## iron monoaluminide (FeAl) (Pm-3m, no. 221), pure shear stress on the (112) plane in the [-1-11] direction
DFT-r2SCAN results
remark: a lower, probably false magnetic state was set aside; run without spin, though a magnetic state lies lower at the highest stress; past the first instability in r2SCAN
strain normal to the shear plane at 10.5% shear strain: 1.9 %
strain normal to the shear plane at 14% shear strain: 2.6 %
strain normal to the shear plane at 17.5% shear strain: 3.3 %
strain normal to the shear plane at 21% shear strain: 3.9 %
strain normal to the shear plane at 24.5% shear strain: 4.5 %
strain normal to the shear plane at 25.6% shear strain: 4.6 %

## TaN (P-6m2), Ir migration by the vacancy mechanism, on N's site, paired with a vacancy of N
RPBE on r²SCAN geometries results
remark: not checked against measurements
solute–vacancy binding enthalpy at 0 K (positive when the pair is bound): 1.28 eV

## Si on Ga's site with added H near the interface of Al2O3 on GaN(0001), 3.5 Å inside GaN from interface 1, Al2O3/GaN on the (0001) Ga face
DFT-HSE06 results
remark: one site in one model; the passivant doesn't stay bonded at the defect; this method missed its lab check
A_iso(69Ga) of the atom with the highest spin population, q = +1: 1681.9 MHz

## 4H-SiC (P63mc), B on Si's site next to Cl on C's site, 4H polytype, charge +1, spin 1/2, on the hexagonal site of C and the quasi-cubic site of Si, about C1 symmetry, nucleus: Si with 4 C at 1.89 to 1.91 Å and 1 Si at 2.64 Å, 2.64 Å from the atom with the most spin
r²SCAN on HSE06 geometries results
remark: the isotropic part lacks core polarization
²⁹Si isotropic hf coupling (A_xx + A_yy + A_zz)/3: 0.85 MHz
anisotropic part b of the silicon-29 hyperfine interaction (where A∥ = a + 2b): -1.35 MHz